crystal & symmetry & case & theory & remark & result \\
\hline
CaZn2Al2 & I4/mmm & - & r2SCAN & not checked against measurements & square of the intraband plasma energy along the a axis 43.0 eV²; square of the intraband plasma energy along the c axis 35.6 eV² \\
SrNi₃Ge₂ & P6₃/mmc & - & RPBE & not checked against measurements & square of the intraband plasma energy along the a axis 30.7 eV²; square of the intraband plasma energy along the c axis 1.61 eV² \\
TiRe & Pm3̄m & - & PBEsol & not checked against measurements & squared free-carrier (Drude) plasma energy 62.8 eV² \\
Mg₂Cu & Fddd & lattice parameters ordered a < b < c & RPBE & not checked against measurements & square of the intraband plasma energy along the a axis 39.7 eV²; squared Drude plasma frequency (ħω_p)² along b 34.0 eV²; square of the intraband plasma energy along the c axis 28.7 eV² \\
LiC6 & P6/mmm & - & RPBE & not checked against measurements & square of the intraband plasma energy along the a axis 43.7 eV²; square of the intraband plasma energy along the c axis 4.79 eV² \\
Rh2P & Fm-3m & - & RPBE & not checked against measurements & squared free-carrier (Drude) plasma energy 41.8 eV² \\
Mg & Im-3m & - & r2SCAN & not checked against measurements; the lattice has imaginary phonons at 295 K in one or more functionals & squared free-carrier (Drude) plasma energy 68.3 eV² \\
Li₂IrIn & F4̄3m & - & RPBE & not checked against measurements & squared free-carrier (Drude) plasma energy 32.9 eV² \\
LaNi2Si & R-3m & - & RPBE & not checked against measurements & square of the intraband plasma energy along the a axis 29.0 eV²; square of the intraband plasma energy along the c axis 9.92 eV² \\
Ta₃AlC₂ MAX phase & - & - & r2SCAN & not checked against measurements & square of the intraband plasma energy along the a axis 3.28 eV²; square of the intraband plasma energy along the c axis 2.32 eV² \\
CaNiN & P42/mmc & - & RPBE & not checked against measurements & square of the intraband plasma energy along the a axis 21.6 eV²; square of the intraband plasma energy along the c axis 0.542 eV² \\
Cu3Au-type VIr₃ & - & - & PBEsol & not checked against measurements & squared free-carrier (Drude) plasma energy 31.0 eV² \\